Simulation summary

When a H interstitial in copper zinc indium sulfide (Cu2ZnIn2S5) in Cm is calculated with HSE06, the transition level above valence band (+1/-1) is 0.96 eV and the transition level below conduction band (+1/-1) is 0.20 eV.
When a C interstitial in amorphous Si42.86N57.14 (averaged over sites) is calculated with HSE06 (remark: this method failed its lab check in oxides; a learned potential made the glass), the transition level above valence band (+1/-1) is 2.03 eV and the transition level below conduction band (+1/-1) is 2.18 eV.
When a Sr vacancy defect in BaO2Se2SrZn2 in P3m1 is calculated with r2SCAN with HSE06 band edges (remark: further charges may be stable), the transition level above valence band (+4/-1) is 0.90 eV, the transition level below conduction band (+4/-1) is 2.23 eV, the transition level above valence band (-1/-2) is 1.29 eV and the transition level below conduction band (-1/-2) is 1.84 eV.
When a Se vacancy defect in Bi2O2Se3Sr2 in C2/m (Wyck. 4i, x/a = 0.37, y/b = 0, z/c = 0.29) is calculated with DD-RSH-CAM (remark: further charges may be stable), the transition level above valence band (+2/0) is 0.95 eV and the transition level below conduction band (+2/0) is 0.85 eV.
When a B–Al defect pair (B_Si–Al_Si) in diamond cubic elemental silicon is calculated with HSE06, the transition level above valence band (0/-1) is 0.09 eV and the transition level below conduction band (0/-1) is 1.06 eV.
We ran HSE06 on a Se vacancy defect in magnesium cadmium selenide (Mg4CdSe5) in P3m1 (Wyck. 1a, frac. coords. 0 0 0.72) and found that its transition level above valence band (+2/0) is 1.27 eV and its transition level below conduction band (+2/0) is 1.35 eV.
We ran HSE06 on a Cd antisite on the vanadium site in brannerite cadmium metavanadate and found that its transition level above valence band (+1/0) is 1.13 eV and its transition level below conduction band (+1/0) is 2.56 eV.
We ran r2SCAN with HSE06 band edges on a Li interstitial in palmierite-type tribasic barium phosphate (remark: further charges may be stable) and found that its transition level above valence band (+1/0) is 6.24 eV and its transition level below conduction band (+1/0) is 0.76 eV.
When a native Ga interstitial in beta-sodium metagallate is calculated with HSE06, the transition level above valence band (+3/+1) is 2.76 eV and the transition level below conduction band (+3/+1) is 1.89 eV.
When an As vacancy defect in cubic gallium monoarsenide is calculated with HSE06, the transition level above valence band (+1/0) is 0.84 eV, the transition level below conduction band (+1/0) is 0.51 eV, the transition level above valence band (0/-1) is 0.99 eV, the transition level below conduction band (0/-1) is 0.36 eV, the transition level above valence band (-1/-3) is 1.10 eV and the transition level below conduction band (-1/-3) is 0.25 eV.
When interstitial Ti in dolomite-type BaTi(BO3)2 in R-3 is calculated with HSE06 (remark: The perfect crystal gains by a distortion that a defect or a carrier set off in another calculation, so it is probably unstable at 0 K, and these numbers are for the undistorted form), the transition level above valence band (+3/+2) is 3.21 eV and the transition level below conduction band (+3/+2) is 1.03 eV.
We ran r²SCAN on a C–Ba defect pair (C_O–Ba_Hf) in monoclinic hafnium(IV) oxide in P2_1/c (remark: the host may rearrange around Ba_Hf–C_O(+6); Ba_Hf–C_O(+6) may not be converged; the host may rearrange around Ba_Hf–C_O(+4); Ba_Hf–C_O(+4) may not be converged) and found that its transition level above valence band (+6/+4) is -0.39 eV.
We ran DD-RSH-CAM on a native Ge interstitial in GePdS3 in C2/m (remark: further charges may be stable) and found that its transition level above valence band (+2/+1) is 1.25 eV, its transition level below conduction band (+2/+1) is 1.49 eV, its transition level above valence band (+1/0) is 1.29 eV and its transition level below conduction band (+1/0) is 1.44 eV.
When vanadium substituting for Cu in copper cadmium aluminum telluride (CuCdAlTe3) in Cm is calculated with DD-RSH-CAM, the transition level above valence band (+1/0) is 1.84 eV and the transition level below conduction band (+1/0) is 0.05 eV.
We ran r2SCAN with HSE06 band edges on a native O interstitial in calcium scandium oxide in Fd-3m (remark: further charges may be stable) and found that its transition level above valence band (0/-2) is 2.77 eV and its transition level below conduction band (0/-2) is 2.80 eV.
We ran r2SCAN with HSE06 band edges on Nb on W's site in BiCuW2O8 in P-1 (remark: further charges may be stable) and found that its transition level above valence band (0/-1) is 0.59 eV and its transition level below conduction band (0/-1) is 1.76 eV.
When interstitial As in Na8GeAs4 in Fd-3m is calculated with DD-RSH-CAM, the transition level above valence band (+1/0) is 0.97 eV, the transition level below conduction band (+1/0) is 0.08 eV, the transition level above valence band (0/-1) is 1.03 eV and the transition level below conduction band (0/-1) is 0.01 eV.
We ran r2SCAN with HSE06 band edges on Cl on O's site in K2Pb(SO4)2 in R-3m (site 6c at 0 0 0.33) and found that its transition level above valence band (+1/0) is 2.91 eV, its transition level below conduction band (+1/0) is 3.15 eV, its transition level above valence band (0/-1) is 2.96 eV and its transition level below conduction band (0/-1) is 3.11 eV.
When Ga on Ti's site in Ti2O(PO4)2 in P-1 (site 2i at 0.14 0.38 0.31) is calculated with HSE06 (remark: further charges may be stable), the transition level above valence band (+1/0) is 0.46 eV and the transition level below conduction band (+1/0) is 4.33 eV.
We ran DD-RSH-CAM on a Se vacancy defect in Ge2SSe in Pmc2_1 and found that its transition level above valence band (+2/0) is 0.52 eV and its transition level below conduction band (+2/0) is 0.99 eV.
We ran DD-RSH-CAM on Cr substituting for Cu in BaCu2GeSe4 in P3_121 and found that its transition level above valence band (+1/0) is 1.31 eV and its transition level below conduction band (+1/0) is 0.83 eV.
When vanadium substituting for Cu in CuOSbSe2Sr in P2_1/m is calculated with DD-RSH-CAM, the transition level above valence band (+2/+1) is 0.93 eV, the transition level below conduction band (+2/+1) is 1.18 eV, the transition level above valence band (+1/-1) is 1.65 eV, the transition level above valence band (-1/-2) is 1.87 eV and the transition level below conduction band (-1/-2) is 0.24 eV.
We ran HSE06 on a N interstitial in zincblende GeSi in F-43m and found that its transition level above valence band (+1/0) is 0.41 eV, its transition level below conduction band (+1/0) is 0.69 eV, its transition level above valence band (0/-1) is 0.62 eV and its transition level below conduction band (0/-1) is 0.48 eV.
We ran r2SCAN with HSE06 band edges on a Nb vacancy defect in strontium niobium nitride (Sr2NbN3) in C2/c (remark: further charges may be stable) and found that its transition level above valence band (0/-1) is 2.17 eV and its transition level below conduction band (0/-1) is 1.19 eV.
When an As vacancy defect in AsRuTe in P2_1/c is calculated with DD-RSH-CAM, the transition level above valence band (+1/0) is 0.12 eV, the transition level below conduction band (+1/0) is 1.44 eV, the transition level above valence band (0/-1) is 0.60 eV and the transition level below conduction band (0/-1) is 0.96 eV.
When Ga vacancy in HgGa4Sb4Te in R3m (site 3a at 0 0 0.2) is calculated with HSE06, the transition level above valence band (0/-1) is 0.02 eV and the transition level below conduction band (0/-1) is 0.55 eV.
We ran HSE06 on C substituting for P in cadmium tetraphosphide in P2_1/c (reduced coordinates (0.4, 0.6, 0.1), position 4e) and found that its transition level above valence band (0/-1) is 0.02 eV and its transition level below conduction band (0/-1) is 1.01 eV.
When vanadium substituting for Zr in wadeite (K2O9Si3Zr) is calculated with r2SCAN with HSE06 band edges, the transition level above valence band (+1/0) is 2.48 eV, the transition level below conduction band (+1/0) is 4.20 eV, the transition level above valence band (0/-1) is 3.93 eV, the transition level below conduction band (0/-1) is 2.75 eV, the transition level above valence band (-1/-2) is 6.06 eV and the transition level below conduction band (-1/-2) is 0.62 eV.
We ran r2SCAN with HSE06 band edges on a native vanadium interstitial in wakefieldite (yttrium vanadate) (remark: further charges may be stable) and found that its transition level above valence band (+5/+4) is 0.28 eV and its transition level above valence band (+4/+3) is 1.09 eV.
We ran DD-RSH-CAM on Cr substituting for Cu in Al2Cu2SeTe3 in C2 and found that its transition level above valence band (+1/0) is 0.84 eV and its transition level below conduction band (+1/0) is 1.64 eV.
When Ag substituting for La in amorphous La40O60 (averaged over sites) is calculated with HSE06 (remark: this method failed its lab check; a learned potential made the glass), the transition level above valence band (-1/-2) is 1.52 eV and the transition level below conduction band (-1/-2) is 3.25 eV.
We ran r2SCAN+rVV10 with HSE06 band edges on Gd substituting for Hf in hafnium(IV) sulfide in R-3m (remark: 4f levels left out) and found that its transition level above valence band (0/-1) is 0.03 eV and its transition level below conduction band (0/-1) is 1.75 eV.